{"compound": "Al6PtNi3Ru2", "space_group": "P4/mmm", "method": "DFT (PBEsol)", "remark": "without LO-TO splitting", "highest optical phonon frequency at Γ [cm^-1]": 400}